Simulation summary

Crystal, Theory, Remark, Nb-C distance in the transition state (breaking bond) [Å], C-H distance in the transition state (forming bond) [Å], Net Bader charge on the adsorbate in the transition state [e], Zero-point correction to the forward barrier [eV]
reaction Nb(Cp)* + H* → Nb* + CpH* on Si-terminated NbSi2(10-12), rev-vdW-DF2, "the saddle has no imaginary mode on a rigid slab; the saddle is only one stage's, and another may be higher; the barrier may be too low, as DFT didn't follow the whole path; DFT didn't follow the whole path", 3.50, 1.10, -0.44, 0.02